DFT results

At the DFT (PBEsol) level, SbAuF₆ [R3̄] shows a formation enthalpy of -1.76 eV per atom.
According to DFT (PBEsol), Ni₅Li [R32] (ferromagnetic configuration) has a formation enthalpy of 0.03 eV per atom.
According to DFT (r2SCAN), RhMnZr₂ [Immm] has a formation enthalpy of -0.41 eV per atom.
According to hybrid DFT (HSE06), LaC₂ [Fm3̄m] has a formation enthalpy of 2.19 eV per atom. As measured, LaC2 (I4/mmm) has a formation enthalpy of -17 kcal/mol (298 K).